Computed values

[HSE06 ΔSCF on r²SCAN geometries] monoclinic ZrO₂ (space group P2₁/c), nearest-neighbor Vac_O–Vac_O pair, charge 0, on the O site with 4 Zr at 2.15 to 2.27 Å, atom: Zr with 5 O at 2.04 to 2.22 Å, 2.2 Å from the defect (remark: such values missed their lab check, which had only other elements): Zr 3d core-level shift relative to the perfect crystal = -1.49 eV
[PBEsol ΔSCF on HSE06 geometries] amorphous ZrO₂ film on amorphous Al₂O₃, Zr atom (bonded to 5 O at 1.99 to 2.32 Å; 2.3 Å from the defect's centre; 2.0 Å into the amorphous ZrO2 from the interface) at an O vacancy (charge +2; 3.1 Å into the amorphous ZrO2 from the interface) in a stack (remark: atoms' shifts narrowly missed their lab check; one small model of the interface; includes a wider rearrangement of the stack): Zr 3d BE shift vs. the same atom without the defect = 0.66 eV, initial-state contribution to the Zr 3d core-level shift relative to the same atom without the defect = 0.70 eV, core-hole screening contribution to the Zr 3d shift with respect to the same atom in the absence of the defect = -0.04 eV
[HSE06 ΔSCF] o-Hf₀.₅Zr₀.₅O₂(100) on a-SiO₂, Zr atom (bonded to 7 O at 2.09 to 2.32 Å; 3.8 Å from the defect's centre; 3.6 Å into the orthorhombic Hf0.5Zr0.5O2 from the interface) at interstitial H (charge +1; 2.2 Å into the orthorhombic Hf0.5Zr0.5O2 from the interface) in a stack (remark: atoms' shifts narrowly missed their lab check; one small model of the interface; the alloy is an ordered stand-in): Zr 3d BE shift vs. the same atom without the defect = 0.26 eV